DFT results

The neutral Vac_{Al} defect in YAg2Al3 (#191) (μ_Al at the Al-rich limit) was studied in r2SCAN meta-GGA, where its ΔEf equals 0.69 eV. Within r2SCAN meta-GGA, the neutral Vac_{Cu} defect in BaCuS3 (#14) (μ_Cu at the Cu-rich limit) is found to have a ΔEf of 0.12 eV. The neutral Vac_{In} defect in In2BiP (#122) (μ_In at the In-rich limit) was studied in r2SCAN meta-GGA, where its ΔEf equals 2.74 eV. A neutral S vacancy in Sr2Bi2S5 (Pnma) (S-rich) was studied in r2SCAN meta-GGA, where its ΔEf equals 1.95 eV.